[PBEsol] Mg4ZnSe5 in I-4m2, No. 119: lowest zone-centre optic mode frequency (negative when imaginary) = 47.52 cm^-1, relative permittivity εr (electronic contribution, averaged over directions) = 5.179, directionally averaged long-wavelength refractive index = 2.276, birefringence n∥ − n⊥ relative to the optic axis = -0.030
[PBEsol] Ca3Mg4 in I4/mmm: lowest zone-centre optic mode frequency (negative when imaginary) = 79.98 cm^-1